Simulation summary

HSE06 ΔSCF on r2SCAN geometries gives a Ga atom (with a share of the trapped electrons; neighbours O at 1.79, 1.85, 1.87 and 1.93 Å; nearest metal In at 3.05 Å; 2.28 Å from the defect) at an O vacancy (charge 0; the missing O was bonded to 2 In, 1 Ga and 1 Zn; nearest metals Zn at 1.8 Å, In at 1.8 Å, Ga at 2.3 Å, In at 2.6 Å and Zn at 3.3 Å) in a-InGaZnO (In:Ga:Zn = 1:3:6) (remark: not checked against measurements; a learned potential made the glass; it may ionize in a larger cell) a Ga 2p chemical shift in binding energy, referenced to the average of all Ga sites in the defect-free film of -0.22 eV. r2SCAN ΔSCF gives a Ga atom (neighbours O at 1.81, 1.82 and 1.84 Å; H at 1.72 Å; nearest metal Zn at 2.94 Å; 1.72 Å from the defect) at an O vacancy holding one H (charge +1; as H on metal; the missing O was bonded to 1 In and 2 Ga; nearest metals Ga at 1.9 Å, Ga at 1.9 Å, In at 2.7 Å, Zn at 3.4 Å and In at 3.5 Å) in a-InGaZnO (In:Ga:Zn = 1:3:2) (remark: not checked against measurements; a learned potential made the glass; without the cell's charged background, about 0.2 eV higher per unit of positive charge) a Ga 2p chemical shift in binding energy, referenced to the average of all Ga sites in the defect-free film of 0.49 eV. PBEsol ΔSCF on HSE06 geometries gives a Ga atom (bonded to 5 O at 1.84 to 2.01 Å; 4.6 Å into the amorphous InGaZn4O7 from the interface) in a stack of amorphous Al2O3 film on amorphous InGaZn4O7 (remark: atoms' shifts narrowly missed their lab check; one small model of the interface) a Ga 2p CLS vs. mean BE inside a-InGaZn4O7 of -0.10 eV, an initial-state Ga 2p CLS (vs. a-InGaZn4O7 interior average) of -0.14 eV and a final-state (relaxation) component of the Ga 2p chemical shift referenced to the mean peak position inside the amorphous InGaZn4O7 of 0.04 eV. r2SCAN ΔSCF predicts that a Ga atom (neighbours O at 1.80, 1.93, 2.11 and 2.23 Å; H at 1.56 Å; nearest metal Ga at 2.89 Å; 1.56 Å from the defect) at interstitial H (charge -1; as H on metal; nearest metals Ga at 1.6 Å, Ga at 2.0 Å, Ga at 2.4 Å, In at 3.1 Å and Ga at 3.2 Å) in amorphous ternary oxide containing indium and gallium in a mole ratio of 1 to 5 (remark: not checked against measurements; a learned potential made the glass; usually not the lowest form at this charge; without the cell's charged background, about 0.2 eV higher per unit of positive charge) has a Ga 2p chemical shift in binding energy, referenced to the average of all Ga sites in the defect-free film of -0.27 eV. LAK ΔSCF on r2SCAN geometries predicts that a Ga atom (neighbours O at 1.89, 1.95, 2.04 and 2.04 Å; H at 1.58 Å; nearest metal Ga at 2.89 Å; 1.58 Å from the defect) at interstitial H (charge -1; as H on metal; nearest metals Ga at 1.6 Å, In at 2.7 Å, Zn at 2.8 Å, In at 3.1 Å and Ga at 3.5 Å) in a-InGaZnO (In:Ga:Zn = 2:2:1) (remark: not checked against measurements; a learned potential made the glass; usually not the lowest form at this charge; includes a lasting rearrangement of the glass; without the cell's charged background, about 0.2 eV higher per unit of positive charge) has a Ga 2p chemical shift in binding energy, referenced to the average of all Ga sites in the defect-free film of -0.10 eV. HSE06 ΔSCF on r2SCAN geometries gives a Ga atom (neighbours O at 1.83, 1.83 and 1.85 Å; H at 1.64 Å; nearest metal In at 3.09 Å; 1.64 Å from the defect) at an O vacancy holding one H (charge +1; as H on metal; the missing O was bonded to 1 In, 1 Ga and 1 Zn; nearest metals Ga at 1.7 Å, Zn at 1.9 Å, In at 2.9 Å, Zn at 3.5 Å and Ga at 3.5 Å) in a-InGaZnO (In:Ga:Zn = 1:2:1) (remark: not checked against measurements; a learned potential made the glass; includes a lasting rearrangement of the glass; without the cell's charged background, about 0.2 eV higher per unit of positive charge) a Ga 2p chemical shift in binding energy, referenced to the average of all Ga sites in the defect-free film of -0.02 eV. PBEsol ΔSCF on r2SCAN geometries predicts that a nearest-neighbor N(O)–F(O) pair in GaInO4Zn in No. 10 (Ga and Zn ordered in rows, charge 0, on the O site with 2 Ga at 1.88 to 2.15 Å and 2 Zn at 1.97 Å and the O site with 2 Ga at 1.89 to 1.90 Å and 2 Zn at 1.99 to 2.34 Å, atom: Ga with 1 N at 1.90 Å and 4 O at 1.90 to 2.32 Å, 1.9 Å from the defect) (remark: such values missed their lab check, which had only other elements) has a Ga 2p core-electron binding energy shift (ΔCEBE) relative to the pristine lattice of -0.37 eV. r2SCAN ΔSCF gives a Ga atom (with a share of the trapped electrons; neighbours O at 1.89, 1.95 and 1.96 Å; nearest metal Ga at 2.42 Å; 3.6 Å from the defect) at interstitial H (charge -1; as a hydroxyl; nearest metals Ga at 2.6 Å, Ga at 2.6 Å, Ga at 2.8 Å, Ga at 2.9 Å and Ga at 3.1 Å) in Ga2O3 in the amorphous phase (remark: not checked against measurements; a learned potential made the glass; metals trap two of the electrons, and in HSE06 such forms are almost never as stable as charge +1; includes a lasting rearrangement of the glass; without the cell's charged background, about 0.2 eV higher per unit of positive charge) a Ga 2p chemical shift in binding energy, referenced to the average of all Ga sites in the defect-free film of -0.85 eV.